Simulation summary

## hydroxylated (0001) surface of wurtzite ZnO with 5.6 bridging OH groups per nm², surface Zn atom (bonded to 4 O; 1.3 Å below the adsorbate-free surface's top heavy atom; one of 2 alike) beside intact adsorbed H2O, at a coverage of 0.92/nm²
r2SCAN ΔSCF on r2SCAN+rVV10 geometries results
remark: the slab has an unscreened polarization field; the slab's own field lowers the top's lines by roughly 0.2 eV against the substrate's; a bond of the surface opens
core-level Zn 2p3/2 binding-energy shift (relative to the substrate's own line): 0.43 eV
initial-state part of the Zn 2p3/2 shift (relative to the substrate's own line): 0.22 eV